We ran r2SCAN meta-GGA on the (10-14) face of SrHf(BO3)2 in R-3, rhombohedral and found that its surface energy is 0.89 J/m2.
We ran r2SCAN meta-GGA on the (107) face of Mo10Re3Al in P4/mmm, tetragonal and found that its work function is 4.66 eV.
We ran r²SCAN's bands fitted to HSE06's (with spin-orbit coupling) on BaCu2O4 in Cmmm, orthorhombic (temperature: 900, bands: hse06, carriers: electrons, doping: 19) and found that its band gap of the bands used, in HSE06 with spin-orbit coupling is 2.67 eV.
When ordered In0.25Al0.75Sb in I-42m, tetragonal (temperature: 300) is calculated with r2SCAN meta-GGA, the lattice thermal conductivity in its best direction at 300 K by the Boltzmann equation in r2SCAN is 20.83 W/(m K), the mean lattice thermal conductivity with one isotope of each element at 300 K by the Boltzmann equation in r2SCAN is 20.34 W/(m K), the share of the heat-carrying phonons' scattering that is by four-phonon collisions at 300 K by the Boltzmann equation in r2SCAN is 13.6 %, the free path beyond which half of the heat is carried at 300 K by the Boltzmann equation in r2SCAN is 378.9 nm, the lattice thermal conductivity along a at 300 K by the Boltzmann equation in r2SCAN is 20.83 W/(m K) and the lattice thermal conductivity along b at 300 K by the Boltzmann equation in r2SCAN is 20.83 W/(m K).
We ran r²SCAN+rVV10 on K7Sr2Te3 in P-3m1 and found that its bulk modulus is 6 GPa.
We ran Boltzmann equation in r²SCAN+U on LiNiCr(PO4)2 in Cm, monoclinic (temperature: 300) and found that its mean width of the phonons, as a share of their frequency, at 300 K by the Boltzmann equation in r2SCAN+U is 1.74 % and its share of the lattice thermal conductivity that is tunnelling between modes at 300 K by the Boltzmann equation in r2SCAN+U is 3.60 %.
We ran HSE06 hybrid DFT on orthorhombic InS in Pnnm (carriers: holes) and found that its hole mass in HSE06, in the lightest direction is 0.31 mₑ, its hole mass in HSE06, in the heaviest direction is 1.03 mₑ, its assured density-of-states mass of the holes in HSE06 is 0.83 mₑ, its complexity factor of the holes in HSE06 is 2.2, its assured complexity factor of the holes in HSE06 is 2.2 and its least vertical distance from the holes' band to the next, near its edge, in HSE06 is 0.60 eV.
We ran r2SCAN meta-GGA on Cu4AlS5 in I-4, tetragonal and found that its contrast of the reflectance between polarisations at 633 nm is 11 points, its mean ε2 of the transitions between bands from 800 to 2500 nm is 13.8, its mean absorption of a small sphere in water from 700 to 1350 nm is 32.9 μm² per μm³ and its mean absorption of a small sphere in water from 400 to 700 nm is 18.3 μm² per μm³.
When orthorhombic GeTe is calculated with r²SCAN+rVV10, the formation energy is -0.02 eV/atom. When GeTe (R3m) is measured, the formation enthalpy is -33.4 kJ/mol, or -0.173 eV/atom (298 K).
When NbVTe2Cl6O2F8 in Cm, monoclinic is calculated with r²SCAN+rVV10, the net magnetic moment is 0.00 μB/atom.
We ran r²SCAN+rVV10 on the (0001) face of Cs2NaNi3RhTe6 in R-3m, rhombohedral (non-spin-polarized) and found that its ionization energy is 2.38 eV.
When ordered Ga0.2Al0.8As in P3m1, trigonal is calculated with r²SCAN+rVV10, the net magnetic moment is 0.00 μB/atom.
When BePO2N in P21, monoclinic is calculated with r2SCAN meta-GGA, the formation energy is -2.08 eV/atom.
When the (01-15) face of Sb3Te2 in R-3m, rhombohedral is calculated with r²SCAN+rVV10, the surface energy is 0.38 J/m2.
We ran BEEF-vdW on Zr2AlN in P63/mmc, hexagonal (compare: mixture) and found that its formation energy in BEEF-vdW is -1.056 eV per atom, its spread of the formation energy over BEEF-vdW's ensemble is 0.131 eV per atom, its spread of the energy above the mixture of its competing phases is 32 meV per atom and its share of the ensemble in which it lies below the mixture of its competing phases is 11 %.
We ran Boltzmann equation in r²SCAN+rVV10 on CaCdSi in F-43m, cubic (temperature: 300) and found that its mean lattice thermal conductivity at 300 K by the Boltzmann equation in r2SCAN is 4.38 W/(m K), its lattice thermal conductivity in its worst direction at 300 K by the Boltzmann equation in r2SCAN is 4.38 W/(m K), its ratio of the best direction's lattice thermal conductivity to the worst's at 300 K by the Boltzmann equation in r2SCAN is 1.00, its mean width of the phonons, as a share of their frequency, in r2SCAN with dispersion forces at 300 K is 2.8 % and its share of the lattice thermal conductivity that is tunnelling between modes at 300 K by the Boltzmann equation in r2SCAN is 1.60 %.
We ran r2SCAN meta-GGA on SrGa4Al8O19 in P63/mmc and found that its density is 4.80 g/cm³ and its cohesive energy is 5.95 eV/atom.
We ran HSE06 hybrid DFT on ZrMo2N4 in Cc and found that its theoretical band gap is 1.34 eV.
We ran r2SCAN meta-GGA on the (001) face of CaZnAlSbO6 in P42/n, tetragonal and found that its surface energy is 1.57 J/m2.
When Ca10Cr4O17(PO4)2 in P1, triclinic is calculated with PBEsol+U (remark: without LO-TO splitting), the highest zone-center phonon frequency is 1053 cm-1.
When K5(O2)Br3 in P4/mbm, tetragonal (element: O) is calculated with BSE on r²SCAN, the depth of the O K edge's first peak under the conduction band by the Bethe-Salpeter equation is 3.3 eV and the linear dichroism of the O K edge is 16.20 Mb.
When LuAgMgTe3 in R3m, rhombohedral is calculated with r2SCAN meta-GGA, the density is 6.43 g/cm³, the energy above competing phases is 61 meV/atom and the cohesive energy is 3.58 eV/atom.
When Cd2InSbTe2 in Imm2, orthorhombic is calculated with r²SCAN+rVV10, the density is 5.71 g/cm³ and the cohesive energy is 2.57 eV/atom.
We ran HSE06 hybrid DFT on Mg2InSbN4 in I-42m, tetragonal and found that its theoretical least direct gap is 2.14 eV and its theoretical band gap with spin-orbit coupling is 2.13 eV.
We ran r2SCAN meta-GGA on the (001) face of Ag2CdGeS4 in I-42m, tetragonal and found that its ionization energy is 5.37 eV.
We ran r²SCAN+DMFT at 600 K with no U on the anions on monoclinic La2NiMnO6 (double counting: following, bands: r2scan, kelvin: 600, wavelength: 633) and found that its absorption coefficient at 633 nm by DMFT is 0.0 per μm.
When IrTa3O9 in P6322, hexagonal (gap: HSE06, wavelength: 589, thickness: 500) is calculated with an independent-particle absorption spectrum (r²SCAN, shifted to HSE06's gap), the theoretical height of the onset of absorption above the band gap is 0.00 eV, the refractive index at 589 nm is 2.49 and the birefringence at 589 nm is 0.124.
We ran Boltzmann equation in r²SCAN+U on Sr9Ni7O21 in R-3c, rhombohedral (temperature: 300) and found that its mean width of the phonons, as a share of their frequency, in r2SCAN+U at 300 K is 8.4 %.
We ran r2SCAN meta-GGA on Li3CuS8 in P21/c, monoclinic and found that its net magnetic moment is 0.11 μB/atom.
We ran r²SCAN+U on AlVWO6 in Cmmm, orthorhombic and found that its density is 6.51 g/cm³ and its energy above competing phases is 14 meV/atom.
We ran r2SCAN meta-GGA on PdSn4 in Ccce, orthorhombic and found that its energy above competing phases is 55 meV/atom and its states at Fermi level is 0.32 per eV per atom.
We ran r2SCAN meta-GGA on BeSiS3 in P42/mnm, tetragonal and found that its shear modulus is 32 GPa and its Young's modulus is 79 GPa.